r²SCAN+rVV10 predicts that the ZnTe(110) [F-43m]/CdZnTe2(112) [P-4m2] [zincblende (110)] heterointerface (remark: not checked against measurements) has an Ev(film) - Ev(substrate) of 0.01 eV and an Ec(film) - Ec(substrate) of 0.47 eV. r²SCAN+rVV10 with HSE06 band edges predicts that Fe(110) on top of BaF2(111) has an n-SBH of 2.80 eV.